Computed values

DFT-PBE predicts that OsRh3B8 (osmium rhodium boride) in Amm2 has a near-Fermi-level density of states (DOS, window half-width ≈ 0.4 eV) of 0.410 states/eV per atom. DFT-r2SCAN gives MoReS3Se in P3m1 (+3% uniaxial strain along [1-100], other dimensions held) a theoretical band gap of 0.00 eV.